DFT results

With DFT-PBEsol, we obtain for oxygen substituting for nitrogen (site 1 of 2) in trigonal TaNbN in P31m, No. 157 (1 in 9) a density of states within about 0.4 eV of the Fermi level of 0.455 states/eV per atom.
With DFT-PBEsol, we obtain for germanium substituting for silicon in ε-FeSi-type NiSi (25% Ge) a density of states within about 0.4 eV of the Fermi level of 0.382 states/eV per atom.
With DFT (LDA), we obtain for boron substituting for nitrogen (site 4 of 4) in hexagonal ordered W0.125Mo0.875N in P-6m2, No. 187 (12.5% B) (remark: doubtful: the average over energy may be far from the value at the Fermi level itself, and can even change the other way) a density of states within about 0.4 eV of the Fermi level of 0.364 states/eV per atom.
Calculations on a neutral missing ruthenium atom in cubic V2MoRu in Fm-3m, No. 225 (32-atom cell) with DFT (LDA) yield a density of states within about 0.4 eV of the Fermi level of 0.694 states/eV per atom.
Calculations on Ni6GaSi in P4/mmm with DFT-r2SCAN (remark: doubtful) yield a density of states within about 0.4 eV of the Fermi level of 0.584 states/eV per atom and a spin polarisation near the Fermi level of -40.44 %.
Calculations on rhombohedral ordered Ta0.5Nb0.5C in R-3m, No. 166 with DFT-PBEsol yield a density of states within about 0.4 eV of the Fermi level of 0.337 states/eV per atom.
With LAK, we obtain for silicon substituting for aluminum (site 2 of 2) in D022 VAl3 (1 in 27) a density of states within about 0.4 eV of the Fermi level of 0.189 states/eV per atom.
Calculations on orthorhombic Zr4Co2FeNiIn2 in Amm2, No. 38 with DFT-PBE yield a density of states within about 0.4 eV of the Fermi level of 0.945 states/eV per atom and an energy of mixing from Zr2CoNiIn and Zr2CoFeIn in the Cmmm structure of 22.61 meV/atom.